Simulation summary

LiScN2Cl2 in #14 was studied in PET-MAD-S 1.6 (machine-learned potential), where its formation enthalpy equals -1.29 eV per atom.